{"compound": "Fm-3m Cs2PtCl6(100) on P3121 GeO2(10-11)", "method": "r2SCAN+rVV10 with HSE06 band edges", "remark": "this method missed its lab check", "conduction-band edge of the film above that of the substrate [eV]": 0.86}
{"compound": "CuAlO(AsO4)", "space_group": "P21/c", "method": "r²SCAN", "TN [K]": 4.1}
{"compound": "P213 CoSi(111) on P6322 SrTa4O11(11-20)", "method": "r2SCAN+rVV10", "remark": "this method failed a lab check: work of separation", "interfacial work of separation [J/m²]": 1.21}
{"compound": "Al2EuS2Se2", "space_group": "Cccm", "method": "r2SCAN+U", "Weiss temperature [K]": -3.4}